Calculated properties

With mBEEF, we obtain for La2PdSb2 in P63mc (remark: doubtful) a D(E) averaged from about 0.4 eV below to about 0.4 eV above EF of 0.180 states/eV per atom. With r²SCAN, we obtain for a Cl substitutional on Br (ClBr) in rock-salt AgBr (1 in 16) a lattice parameter a of 5.770 Å, an average distance from the dopant site to its 6 nearest neighbors of 2.826 Å and a volume change per atom of -0.747 %.